Calculated properties

Calculations on Cu2MoSe4 in P-42m with r²SCAN+rVV10 yield a F$_{vib}$ including zero-point energy at 50 K of 30 meV atom⁻¹, a F$_{vib}$ including zero-point energy at 100 K of 25 meV atom⁻¹, a F$_{vib}$ including zero-point energy at 200 K of 4 meV atom⁻¹, a F$_{vib}$ including zero-point energy at 298 K of -28 meV atom⁻¹, a F$_{vib}$ including zero-point energy at 600 K of -168 meV atom⁻¹ and a F$_{vib}$ including zero-point energy at 1000 K of -414 meV atom⁻¹.
With r2SCAN, we obtain for Cu$_{2}$O (red copper oxide) in #63 a highest infrared-active longitudinal optical mode frequency of 697 1/cm.
With r²SCAN+rVV10, we obtain for Cs$_{2}$MnTe$_{2}$ in #72 a formation enthalpy of -1.1 eV/atom.
With HSE06, we obtain for Ba 3d5/2 core-level photoemission in Ba$_{3}$Y$_{4}$O$_{9}$ in #155 a binding energy relative to the valence band maximum of 773.61 eV.
Calculations on AgMnV$_{2}$O$_{7}$ in #5 (absolute temperature 300 K) with r²SCAN+U yield a 100 × F$_{cubic}$/F$_{harmonic}$ at classical thermal displacements of 17, a % of heat-carrying phonon scattering from 4ph processes of 19 and an off-diagonal contribution to lattice thermal conductivity in percent of 42.
With r2SCAN, we obtain for Yb2MgSi2 in P4/mbm a magnetization M of 0.0 μB/atom.
Calculations on SrAg$_{2}$GeSe$_{2}$S$_{2}$ in #5 with r2SCAN yield a mean force-constant self-term for Ag of 52 N/m, a mean force-constant self-term for Sr of 40 N/m, a mean force-constant self-term for Ge of 238 N/m, a mean force-constant self-term for Se of 114 N/m and a mean force-constant self-term for S of 113 N/m.
Calculations on AlSe (aluminium monoselenide) in #194 with r²SCAN+rVV10 yield a one-dimensional rms displacement of Al atoms at 298 K of 0.116 Å and a one-dimensional rms displacement of Se atoms at 298 K of 0.114 Å.
Calculations on Lu$_{2}$Ta$_{2}$O$_{7}$ in #227 with r2SCAN (remark: has imaginary modes; without LO-TO splitting) yield a top zone-centre optical mode of 724 1/cm.
With r²SCAN+rVV10, we obtain for AuAlTe$_{2}$ in #72 a formation enthalpy of -0.3 eV/atom.
Calculations on NaNbO$_{2}$F$_{2}$ in #14 (absolute temperature 300 K) with r2SCAN yield a κ$_{lat}$ (a axis) of 1.3 W m⁻¹ K⁻¹, a b-direction phonon thermal conductivity k$_{ph}$ of 2.4 W m⁻¹ K⁻¹ and a κ$_{lat}$ (c axis) of 2.9 W m⁻¹ K⁻¹.
With r²SCAN+rVV10, we obtain for TlV$_{3}$O$_{6}$(SeO$_{3}$)$_{2}$ in #173 (absolute temperature 600 K) a κ$_{ph}$ of 0.93 W m⁻¹ K⁻¹, a lattice thermal conductivity κ$_{l}$ in the absence of isotopic disorder of 0.94 W m⁻¹ K⁻¹, a polycrystalline lattice thermal conductivity (100 nm grain size) of 0.91 W m⁻¹ K⁻¹, a lattice thermal diffusivity of 0.34 mm²/s, a constant-volume volumetric heat capacity ρc_v of 2.78 MJ/(m³ K) and an anharmonic phonon linewidth as a percentage of phonon frequency (weighted by heat capacity) of 7.3.